DFT results

formula  symmetry  theory  mean radius of the first coordination shell around the arsenic site [Å]
monoclinic Al3B5As8  Pm  PBE+D3(BJ)  2.074
monoclinic LaAs3O8  Cm  GGA-PBEsol  2.094
monoclinic AlB6N4As3  Cm  GGA-PBEsol  2.082
AlBAs2  C2/m  rev-vdW-DF2  2.119